| Compound | Space group | Theory | ΔHf [eV/atom] |
|---|---|---|---|
| AsAu3BiNa2Rb | R3m, rhombohedral | r²SCAN | -0.45 |